Computed values

| Crystal | System | Functional | Remark | Result |
|---|---|---|---|---|
| amorphous phase of In-Ga-Zn-O with 2:3:1 cation stoichiometry | O atom (bonded to 1 In and 2 Ga; 3.78 Å from the defect) at interstitial H (charge -1; as H on metal; nearest metals Zn at 1.6 Å, Ga at 2.6 Å, Ga at 2.7 Å, Ga at 3.1 Å and Ga at 3.1 Å) | r²SCAN | such values missed their lab check; a learned potential made the glass; usually not the lowest form at this charge | nuclear quadrupole coupling constant C_Q of ¹⁷O 5.66 MHz; EFG tensor asymmetry 0.47 |
| InGaZnO4 (amorphous, quench rate = 270 K/ps) | O atom (bonded to 1 In and 2 Ga; 2.57 Å from the defect) at an O vacancy holding one H (charge +1; as H on metal; the missing O was bonded to 2 In and 1 Ga; nearest metals Ga at 1.9 Å, In at 2.3 Å, In at 2.6 Å, Zn at 2.8 Å and In at 3.1 Å) | r²SCAN | such values missed their lab check; a learned potential made the glass | nuclear quadrupole coupling constant C_Q of ¹⁷O 5.38 MHz; EFG tensor asymmetry 0.53 |
| amorphous In-Ga oxide (In:Ga = 3:1) | O atom (bonded to 4 In; 2.29 Å from the defect) at an O vacancy (charge +2; the missing O was bonded to 4 In and 1 Ga; nearest metals Ga at 2.2 Å, In at 2.2 Å, In at 2.4 Å, In at 2.5 Å and In at 2.6 Å) | r²SCAN | such values missed their lab check; a learned potential made the glass; includes a lasting rearrangement of the glass | nuclear quadrupole coupling constant C_Q of ¹⁷O 0.57 MHz; EFG tensor asymmetry 0.44 |
| amorphous Ga-Zn-O with Ga:Zn = 1:5 | O atom (bonded to 1 Ga and 2 Zn; to 1 Ga and 3 Zn without the defect; 3.70 Å from the defect) at an O vacancy (charge +2; the missing O was bonded to 1 Ga and 2 Zn; nearest metals Zn at 2.0 Å, Ga at 2.0 Å, Zn at 2.5 Å, Zn at 3.2 Å and Ga at 3.2 Å) | r²SCAN | such values missed their lab check; a learned potential made the glass | nuclear quadrupole coupling constant C_Q of ¹⁷O 4.33 MHz; EFG tensor asymmetry 0.80 |
| amorphous In-Zn-O with In:Zn = 2:1 | O atom (bonded to 3 In; 3.17 Å from the defect) at interstitial H (charge -1; as H on metal; nearest metals In at 1.9 Å, In at 2.1 Å, In at 3.6 Å, In at 3.7 Å and In at 3.8 Å) | r²SCAN | such values missed their lab check; a learned potential made the glass; usually not the lowest form at this charge | nuclear quadrupole coupling constant C_Q of ¹⁷O 5.12 MHz; EFG tensor asymmetry 0.68 |
| amorphous phase of In-Ga-Zn-O with 2:1:2 cation stoichiometry | O atom (bonded to 3 In and 1 Ga; to 1 In, 1 Ga and 1 Zn without the defect; 2.53 Å from the defect) at an O vacancy holding two H (charge 0; as two H on metals; the missing O was bonded to 2 In, 1 Ga and 1 Zn; nearest metals Zn at 1.9 Å, In at 2.2 Å, Ga at 2.3 Å, In at 2.6 Å and Zn at 3.1 Å) | LAK on r2SCAN geometries | such values missed their lab check; a learned potential made the glass; includes a lasting rearrangement of the glass | nuclear quadrupole coupling constant C_Q of ¹⁷O -2.93 MHz |
| amorphous phase of In-Ga-Zn-O with 1:3:6 cation stoichiometry | O atom (bonded to 4 Zn; 3.34 Å from the defect) at an O vacancy (charge 0; the missing O was bonded to 1 Ga and 3 Zn; nearest metals Ga at 1.6 Å, Zn at 1.6 Å, Zn at 1.9 Å, Zn at 2.5 Å and Zn at 3.3 Å) | r²SCAN | such values missed their lab check; a learned potential made the glass | nuclear quadrupole coupling constant C_Q of ¹⁷O -1.03 MHz; EFG tensor asymmetry 0.65 |
| amorphous phase of In-Ga-Zn-O with 2:2:1 cation stoichiometry | O atom (bonded to 2 In, 1 Ga and 1 Zn; 2.51 Å from the defect) at interstitial H (charge -1; as H on metal; nearest metals In at 1.9 Å, In at 2.0 Å, Ga at 2.8 Å, Ga at 3.0 Å and In at 3.3 Å) | LAK on r2SCAN geometries | such values missed their lab check; a learned potential made the glass; usually not the lowest form at this charge | nuclear quadrupole coupling constant C_Q of ¹⁷O 2.17 MHz |
| amorphous phase of In-Ga-Zn-O with 1:1:4 cation stoichiometry | O atom (bonded to 1 In, 1 Ga and 2 Zn at 1.85 to 2.11 Å), sample 1, generated by quenching, no defect introduced | LAK on r2SCAN geometries | such values missed their lab check; a learned potential made the glass | nuclear quadrupole coupling constant C_Q of ¹⁷O 2.16 MHz |
| amorphous In-Ga-Zn oxide (In:Ga:Zn = 5:1:6) | O atom (bonded to 2 In and 2 Zn; 3.47 Å from the defect) at interstitial H (charge -1; as a hydroxyl; nearest metals Zn at 2.3 Å, In at 2.6 Å, In at 2.8 Å, Zn at 2.9 Å and In at 2.9 Å) | r²SCAN | such values missed their lab check; a learned potential made the glass; it may ionize in a larger cell; metals trap two of the electrons, and in HSE06 such forms are almost never as stable as charge +1 | nuclear quadrupole coupling constant C_Q of ¹⁷O 3.06 MHz; EFG tensor asymmetry 0.63 |
| amorphous In-Zn-O with In:Zn = 1:3 | O atom (bonded to 2 In and 2 Zn; 2.84 Å from the defect) at an O vacancy holding one H (charge +1; as H on metal; the missing O was bonded to 1 In and 3 Zn; nearest metals Zn at 1.9 Å, Zn at 1.9 Å, Zn at 2.5 Å, In at 2.7 Å and In at 3.3 Å) | LAK on r2SCAN geometries | such values missed their lab check; a learned potential made the glass; the structure isn't a minimum in HSE06 | nuclear quadrupole coupling constant C_Q of ¹⁷O -1.99 MHz |
| amorphous Ga-Zn-O with Ga:Zn = 5:1 | O atom (bonded to 2 Ga and 1 Zn; 2.71 Å from the defect) at interstitial H (charge -1; as H on metal; nearest metals Ga at 1.5 Å, Ga at 1.8 Å, Ga at 3.0 Å, Ga at 3.1 Å and Ga at 3.2 Å) | LAK on r2SCAN geometries | such values missed their lab check; a learned potential made the glass; usually not the lowest form at this charge | nuclear quadrupole coupling constant C_Q of ¹⁷O 4.63 MHz |
| amorphous In-Ga-O with In:Ga = 1:1 | O atom (bonded to 2 In and 2 Ga; 2.98 Å from the defect) at an O vacancy holding one H (charge +1; as H on metal; the missing O was bonded to 3 In and 1 Ga; nearest metals Ga at 1.8 Å, In at 2.3 Å, In at 2.4 Å, Ga at 3.2 Å and In at 3.3 Å) | LAK on r2SCAN geometries | such values missed their lab check; a learned potential made the glass | nuclear quadrupole coupling constant C_Q of ¹⁷O -1.77 MHz |
| amorphous phase of In-Ga-Zn-O with 1:2:1 cation stoichiometry | O atom (bonded to 3 Ga; 2.95 Å from the defect) at an O vacancy (charge +2; the missing O was bonded to 2 Ga and 1 Zn; nearest metals Zn at 2.1 Å, Ga at 2.7 Å, Ga at 2.9 Å, Ga at 3.3 Å and Ga at 3.3 Å) | HSE06 on r2SCAN geometries | such values missed their lab check; a learned potential made the glass; includes a lasting rearrangement of the glass | nuclear quadrupole coupling constant C_Q of ¹⁷O 6.06 MHz |
| amorphous In2O3 (a-In2O3) | O atom (bonded to 4 In at 2.06 to 2.45 Å) (the lower in coupling of 2 such), sample 2, generated by quenching, no defect introduced | r2SCAN with semicore states | such values missed their lab check; a learned potential made the glass | nuclear quadrupole coupling constant C_Q of ¹⁷O 1.32 MHz |
| amorphous phase of In-Ga-Zn-O with 5:1:3 cation stoichiometry | O atom (bonded to 2 In and 1 Ga; 3.28 Å from the defect) at an O vacancy (charge 0; the missing O was bonded to 3 In and 1 Zn; nearest metals In at 1.7 Å, In at 1.9 Å, Zn at 2.2 Å, In at 2.7 Å and In at 3.5 Å) | LAK on r2SCAN geometries | such values missed their lab check; a learned potential made the glass | nuclear quadrupole coupling constant C_Q of ¹⁷O 4.69 MHz |